Computed values

* Ta$_{2}$PdS$_{5}$ (Cmcm): r2SCAN+rVV10 L* 64, redness (a*) 2, colour coordinate b* -4, CIELAB chroma C* 5
* Sc$_{2}$Rh$_{5}$AuB$_{2}$ (P4/mbm): DFT (r2SCAN) L* 80, redness (a*) -1, colour coordinate b* 6, CIELAB chroma C* 6
* Cu$_{8}$Au$_{4}$Ge (Pmm2): DFT (r2SCAN) L* 86, redness (a*) 1, colour coordinate b* 7, CIELAB chroma C* 7
* SrMg$_{5}$Pt$_{2}$ (Immm): DFT (r2SCAN) L* 86, redness (a*) 1, colour coordinate b* 5, CIELAB chroma C* 5
* Ba2NiPd3Sb4 (P-4m2): DFT (r2SCAN) L* 69, redness (a*) 8, colour coordinate b* 7, CIELAB chroma C* 10
* BaAuInSn$_{2}$ (I4mm): DFT (r2SCAN) L* 79, redness (a*) 1, colour coordinate b* 1, CIELAB chroma C* 1
* Ca$_{2}$AgAu$_{3}$Ge$_{4}$ (P$\bar{4}$m2): DFT (r2SCAN) L* 75, redness (a*) 10, colour coordinate b* 9, CIELAB chroma C* 14
* Pt9ZnIn2 (P4/mmm): DFT (r2SCAN) L* 86, redness (a*) -6, colour coordinate b* 7, CIELAB chroma C* 9
* Sr$_{5}$Mg$_{4}$Ag (P4/mmm): DFT (r2SCAN) L* 79, redness (a*) -7, colour coordinate b* -5, CIELAB chroma C* 8
* ScAu2Si (Cmcm): DFT (r2SCAN) L* 77, redness (a*) 1, colour coordinate b* 0.00, CIELAB chroma C* 1
* MgPd$_{3}$Al$_{2}$ (P4/mmm): DFT (r2SCAN) L* 83, redness (a*) 4, colour coordinate b* 33, CIELAB chroma C* 33
* Ca$_{2}$Ag$_{2}$In (C2/c): DFT (r2SCAN) L* 87, redness (a*) -1, colour coordinate b* 2, CIELAB chroma C* 2
* Hf$_{2}$PdAl$_{8}$ (P4/mmm): DFT (r2SCAN) L* 77, redness (a*) 1, colour coordinate b* -2, CIELAB chroma C* 2
* dhcp Pd (P63/mmc): DFT (r2SCAN) L* 87, redness (a*) 0.00, colour coordinate b* 3, CIELAB chroma C* 3
* ordered PtTe$_{1.5}$Se$_{0.5}$ (C2/m): r2SCAN+rVV10 L* 82, redness (a*) -1, colour coordinate b* -1, CIELAB chroma C* 2
* CaCu$_{5}$In (I$\bar{4}$m2): DFT (r2SCAN) L* 85, redness (a*) 6, colour coordinate b* 13, CIELAB chroma C* 14
* YbAmO$_{4}$ (R$\bar{3}$m): DFT (r2SCAN) L* 56, redness (a*) -9, colour coordinate b* 19, CIELAB chroma C* 21
* Ta$_{11}$Ru (Immm): DFT (r2SCAN) L* 78, redness (a*) 1, colour coordinate b* 2, CIELAB chroma C* 2
* Sr2AuZn3Ge4 (P-4m2): DFT (r2SCAN) L* 74, redness (a*) 1, colour coordinate b* -5, CIELAB chroma C* 5
* Ta2Co2Zn (P4/mbm): DFT (r2SCAN) L* 78, redness (a*) 1, colour coordinate b* -2, CIELAB chroma C* 2
* Sc$_{6}$Pd$_{5}$Si (Cmmm): DFT (r2SCAN) L* 69, redness (a*) 9, colour coordinate b* 18, CIELAB chroma C* 20
* Ni$_{6}$In$_{2}$AlSn$_{3}$ (Pmm2): DFT (r2SCAN) L* 76, redness (a*) 7, colour coordinate b* 13, CIELAB chroma C* 15
* Y$_{2}$PtAg (P2$_{1}$/m): DFT (r2SCAN) L* 75, redness (a*) 1, colour coordinate b* 6, CIELAB chroma C* 6
* VFeIr$_{2}$ (P4/mmm): DFT (r2SCAN) L* 84, redness (a*) -2, colour coordinate b* 0.00, CIELAB chroma C* 2
* HfZr$_{2}$C$_{3}$ (C2/m): DFT (r2SCAN) L* 72, redness (a*) 1, colour coordinate b* 5, CIELAB chroma C* 5
* Y$_{2}$AgGa$_{3}$ (Fmmm): DFT (r2SCAN) L* 73, redness (a*) 5, colour coordinate b* 0.00, CIELAB chroma C* 5
* Sr$_{2}$Pt$_{6}$SiB (R$\bar{3}$m): DFT (r2SCAN) L* 78, redness (a*) 2, colour coordinate b* 0.00, CIELAB chroma C* 2
* LaZr$_{2}$Pd$_{9}$ (P4/mmm): DFT (r2SCAN) L* 82, redness (a*) -3, colour coordinate b* 0.00, CIELAB chroma C* 3
* Sc$_{6}$Si$_{2}$BiSe$_{3}$ (C2/m): DFT (r2SCAN) L* 69, redness (a*) 3, colour coordinate b* 1, CIELAB chroma C* 3
* Pd6AgZn (C2/m): DFT (r2SCAN) L* 83, redness (a*) 0.00, colour coordinate b* 5, CIELAB chroma C* 5
* HoMgIn (P$\bar{6}$2m): DFT (r2SCAN) L* 82, redness (a*) -2, colour coordinate b* 3, CIELAB chroma C* 4
* Sr$_{3}$Ag$_{2}$Al$_{4}$ (C2/m): DFT (r2SCAN) L* 78, redness (a*) 4, colour coordinate b* 1, CIELAB chroma C* 4